First-principles data

Li3Ge (No. 166) by r²SCAN -> width of the hyperbolic range of photon energy 0.00 eV, chroma C* 10, lightness L* 62, redness a* 0.00, yellowness b* -10, least plasma energy over polarisations 4.53 eV
Mg3Pt3Sn2Ge (Imm2) by r²SCAN -> width of the hyperbolic range of photon energy 0.00 eV, chroma C* 37, lightness L* 90, redness a* -7, yellowness b* 37, least plasma energy over polarisations 6.27 eV
SrCd2Al2 (I4/mmm) by r2SCAN+rVV10 -> width of the hyperbolic range of photon energy 0.00 eV, chroma C* 8, lightness L* 80, redness a* 8, yellowness b* 0.00, least plasma energy over polarisations 5.04 eV
NiAsP (No. 198) by r²SCAN -> width of the hyperbolic range of photon energy 0.00 eV, chroma C* 1, lightness L* 82, redness a* -1, yellowness b* 0.00, least plasma energy over polarisations 1.65 eV
Sb5Te4 (No. 164) by r²SCAN -> width of the hyperbolic range of photon energy 0.00 eV, chroma C* 2, lightness L* 90, redness a* 0.00, yellowness b* -2, least plasma energy over polarisations 3.08 eV
Li3Tl5Sb (No. 193) by r²SCAN -> width of the hyperbolic range of photon energy 0.00 eV, chroma C* 1, lightness L* 88, redness a* 0.00, yellowness b* 1, least plasma energy over polarisations 4.31 eV
NbPd2 (No. 71) by r2SCAN+rVV10 -> width of the hyperbolic range of photon energy 0.00 eV, chroma C* 2, lightness L* 78, redness a* 2, yellowness b* 0.00, least plasma energy over polarisations 4.50 eV
SrNiSn2 (No. 63) by r²SCAN -> width of the hyperbolic range of photon energy 0.00 eV, chroma C* 3, lightness L* 71, redness a* 3, yellowness b* -1, least plasma energy over polarisations 3.85 eV
PtCdSn (R-3m) by r²SCAN -> width of the hyperbolic range of photon energy 0.00 eV, chroma C* 19, lightness L* 82, redness a* 8, yellowness b* 17, least plasma energy over polarisations 6.78 eV
PdPb (P63/mmc) by r²SCAN -> width of the hyperbolic range of photon energy 0.00 eV, chroma C* 12, lightness L* 87, redness a* 1, yellowness b* 12, least plasma energy over polarisations 5.54 eV
MgPdSn (No. 62) by r²SCAN -> width of the hyperbolic range of photon energy 0.00 eV, chroma C* 0.00, lightness L* 80, redness a* 0.00, yellowness b* 0.00, least plasma energy over polarisations 2.90 eV
Ti2Nb3 (I4/mmm) by r²SCAN -> width of the hyperbolic range of photon energy 0.00 eV, chroma C* 4, lightness L* 76, redness a* 4, yellowness b* -1, least plasma energy over polarisations 4.64 eV
Li8AlN (No. 156) by r²SCAN -> width of the hyperbolic range of photon energy 0.00 eV, chroma C* 3, lightness L* 97, redness a* -2, yellowness b* 3, least plasma energy over polarisations 1.00 eV
Sc2NiPd (No. 225) by r²SCAN -> width of the hyperbolic range of photon energy 0.00 eV, chroma C* 13, lightness L* 70, redness a* 6, yellowness b* 12, least plasma energy over polarisations 6.53 eV
BaPtP (No. 187) by r²SCAN -> width of the hyperbolic range of photon energy 0.76 eV, chroma C* 21, lightness L* 80, redness a* -7, yellowness b* 20, least plasma energy over polarisations 1.11 eV
LiMgSn4 (No. 123) by r²SCAN -> width of the hyperbolic range of photon energy 0.00 eV, chroma C* 1, lightness L* 92, redness a* 1, yellowness b* 1, least plasma energy over polarisations 5.39 eV
MgPdGa (P63/mmc) by r²SCAN -> width of the hyperbolic range of photon energy 0.00 eV, chroma C* 17, lightness L* 85, redness a* 10, yellowness b* 13, least plasma energy over polarisations 6.80 eV
Li5Hg2Bi5 (I4mm) by r2SCAN+rVV10 -> width of the hyperbolic range of photon energy 0.11 eV, chroma C* 1, lightness L* 87, redness a* 1, yellowness b* 0.00, least plasma energy over polarisations 2.03 eV
Cd3Si8C8 (No. 164) by r²SCAN -> width of the hyperbolic range of photon energy 0.34 eV, chroma C* 35, lightness L* 80, redness a* 1, yellowness b* 35, least plasma energy over polarisations 0.00 eV
LuTe4 (No. 129) by r2SCAN+rVV10 -> width of the hyperbolic range of photon energy 2.12 eV, chroma C* 20, lightness L* 81, redness a* 0.00, yellowness b* 20, least plasma energy over polarisations 0.24 eV
Bi2O2(BO3) (Cmc21) by r²SCAN -> width of the hyperbolic range of photon energy 0.46 eV, chroma C* 6, lightness L* 42, redness a* -6, yellowness b* -2, least plasma energy over polarisations 1.18 eV
YPtZn (No. 62) by r2SCAN+rVV10 -> width of the hyperbolic range of photon energy 0.00 eV, chroma C* 4, lightness L* 76, redness a* 2, yellowness b* 3, least plasma energy over polarisations 2.69 eV
In5Sn3Ta4S8 (No. 156) by r2SCAN+rVV10 -> width of the hyperbolic range of photon energy 0.24 eV, chroma C* 10, lightness L* 81, redness a* 4, yellowness b* 9, share of sunlight that a flat surface absorbs 35 %
SrAu5 (No. 216) by r²SCAN -> width of the hyperbolic range of photon energy 0.00 eV, chroma C* 5, lightness L* 79, redness a* 5, yellowness b* 0.00, least plasma energy over polarisations 4.33 eV
CaZn2 (P63/mmc) by r²SCAN -> width of the hyperbolic range of photon energy 0.00 eV, chroma C* 2, lightness L* 86, redness a* 0.00, yellowness b* -2, least plasma energy over polarisations 4.57 eV
PdNb2S6 (No. 12) by r2SCAN+rVV10 -> width of the hyperbolic range of photon energy 0.26 eV, chroma C* 0.00, lightness L* 66, redness a* 0.00, yellowness b* 0.00, least plasma energy over polarisations 0.24 eV
BaPtSi (No. 194) by r²SCAN -> width of the hyperbolic range of photon energy 0.00 eV, chroma C* 6, lightness L* 81, redness a* -4, yellowness b* 4, least plasma energy over polarisations 2.41 eV
Sc2NiPt (No. 225) by r²SCAN -> width of the hyperbolic range of photon energy 0.00 eV, chroma C* 14, lightness L* 67, redness a* 6, yellowness b* 12, least plasma energy over polarisations 6.09 eV
Zr2AsTe2 (No. 166) by r²SCAN -> width of the hyperbolic range of photon energy 0.03 eV, chroma C* 4, lightness L* 69, redness a* 3, yellowness b* -2, least plasma energy over polarisations 2.34 eV
L21 Ni2ZnGe by r²SCAN -> width of the hyperbolic range of photon energy 0.00 eV, chroma C* 8, lightness L* 71, redness a* -5, yellowness b* -6, least plasma energy over polarisations 6.96 eV
Mg2Ga (No. 141) by r²SCAN -> width of the hyperbolic range of photon energy 0.00 eV, chroma C* 1, lightness L* 93, redness a* 0.00, yellowness b* 0.00, least plasma energy over polarisations 5.33 eV
CaPtSn (No. 216) by r²SCAN -> width of the hyperbolic range of photon energy 0.00 eV, chroma C* 22, lightness L* 64, redness a* 22, yellowness b* -3, least plasma energy over polarisations 5.18 eV